Computed values

[SOGGA] Y4SiGeS2 (space group I-4m2), Bi_Ge, 1 out of 4: density of states within about 0.4 eV of the Fermi level = 0.215 states/eV per atom
[BLYP] MgYSn2 (space group I-42m): density of states within about 0.4 eV of the Fermi level = 0.290 states/eV per atom
[optPBE-vdW] Ni3Pd3Ge2Si (space group P31m), N_i⁰, 27-atom supercell: density of states within about 0.4 eV of the Fermi level = 0.336 states/eV per atom
[r²SCAN] NiAs-type AlAs, S_As, 1 out of 18 (remark: doubtful): density of states within about 0.4 eV of the Fermi level = 0.104 states/eV per atom